First-principles data

monoclinic Lu2C3N6 (space group C2/m) (temperature: 1600) was studied in PET-MAD, by classical dynamics, where its linear thermal expansivity α averaged over 300–1600 K in MD with a foundation potential equals 4.4 ×10⁻⁶ K⁻¹.

cubic BeNiCoSi (space group F-43m) (temperature: 1600) was studied in PET-OMat, by classical dynamics, where its linear thermal expansivity α averaged over 300–1600 K in MD with a foundation potential equals 15.2 ×10⁻⁶ K⁻¹.

Al13O20 (space group C2/m) (temperature: 1600) was studied in PET-OMat, by classical dynamics, where its linear thermal expansivity α averaged over 300–1600 K in MD with a foundation potential equals 9.3 ×10⁻⁶ K⁻¹.

Within PET-MAD, by classical dynamics, triclinic Ta8Ir8Sr15KO48 (space group P1) (temperature: 1600) is found to have a linear thermal expansivity α averaged over 300–1600 K in MD with a foundation potential of 8.5 ×10⁻⁶ K⁻¹.

Within PET-MAD, by classical dynamics, AlB2-type VB2 (space group P6/mmm) (temperature: 1600) is found to have a linear thermal expansivity α averaged over 300–1600 K in MD with a foundation potential of 11.7 ×10⁻⁶ K⁻¹.

cubic NdB6 (space group Pm-3m) (temperature: 1600) was studied in PET-OMat, by classical dynamics, where its linear thermal expansivity α averaged over 300–1600 K in MD with a foundation potential equals 10.4 ×10⁻⁶ K⁻¹.

Within PET-MAD, by classical dynamics, tetragonal CuNi5Nb2 (space group P4/mmm) (temperature: 1600) is found to have a linear thermal expansivity α averaged over 300–1600 K in MD with a foundation potential of 13.1 ×10⁻⁶ K⁻¹.